Simulation summary

[PET-OMat-S (machine-learned potential)] tetragonal HgCdSn₂Sb₄ (I4̄): elastic stiffness constant C44 = 18.80 GPa, Hill-averaged Poisson ratio = 0.349, polycrystalline longitudinal elastic wave velocity vl = 3.015 km/s, transverse acoustic velocity vT in polycrystalline form = 1.451 km/s, Debye characteristic temperature from elastic data = 146.6 K
[DFT (PBEsol)] Au (Fm-3m): resistivity ρ at 300 K = 2 μΩ cm; vs observed: resistivity 2.2 μΩ cm (fcc, 293 K)